First-principles data

formula; case; theory; remark; segregation energy from layer 9 to layer 3 (between dimer rows), negative if favorable [eV]; E_seg(9→6), negative = favourable [eV]
clean Si(001)-2×1 with its top two layers of Ge; neutral Te atom on Si's site, 2.36 nm² cell; rev-vdW-DF2//r2SCAN+rVV10; "r2SCAN+rVV10 missed its lab check; may include the trapping of the dopant's carrier"; -0.84; -0.17